First-principles data

formula & symmetry & functional & computed direct gap Eg^dir [eV] \\
\hline
C8H20N6O4S2 & P-1 & r2SCAN+rVV10 & 3.37 \\